Compound; Space group; Case; Method; Density of states within about 0.4 eV of the Fermi energy [states/eV per atom]
Ge3 Nb1 Si1 Ti1; C2; neutral Ge vacancy (next to 6 Ge, 2 Nb, 3 Si and 3 Ti), 36-atom supercell; hybrid DFT (HSE06); 0.271
yttrium germanide Y5Ge3; P6_3/mcm; K-on-Y substitution (8-fold site), 1/20 substitution; HISS; 0.305